Ru substituting for Co at the Σ3 (112)[1-10] symmetric tilt boundary in fluorite CoSi2, 1 solute atom per 1.04 nm²; r²SCAN (remark: not checked against measurements; the fracture surfaces are metastable); Rice-Wang change in the work of separation per solute atom (negative if embrittling) (solute left where the cleavage finds it) 0.51 eV; change in the work of separation per area (solute left where the cleavage finds it) 0.08 J/m²; free-surface segregation energy from a substitutional site in bulk CoSi2 (negative if bound) (solute left where the cleavage finds it) -0.51 eV
h-BN (P63/mmc), Al on B's site next to C on B's site, at the measured lattice, charge 0, spin 1/2, about C1 symmetry, nucleus: B with 3 N at 1.43 to 1.44 Å, 2.47 Å from the atom with the most spin; HSE06 (remark: in a test radical the isotropic part was over 25% off the all-electron value); isotropic ¹¹B hyperfine coupling a 2.33 MHz; axial ¹¹B hyperfine coupling b (A∥ = a + 2b) 1.86 MHz
clean GaAs(110) surface, etch step CH2F2(g) → CH2F (on 1 As) + F (on 1 Ga) (CH2F2 breaking its C-F bond), 1.35 nm² supercell; r2SCAN+rVV10 (remark: not checked against measurements); activation barrier (from the adsorbed state) 0.84 eV; transition-state energy (relative to the separated reactants) 0.46 eV; reverse barrier 1.43 eV; overall barrier (largest rise from any state to a later one) 0.84 eV
low (α) cristobalite SiO2(101) with 4.9 Si-H per nm², O atom (bonded to O and Si of the surface) of adsorbed atomic O, surface concentration Γ = 0.61 nm⁻²; r2SCAN on r2SCAN+rVV10 geometries (remark: at best metastable, as a reacted form is lower; a bond of the surface opens); Bader charge of O (ground state) -0.82 e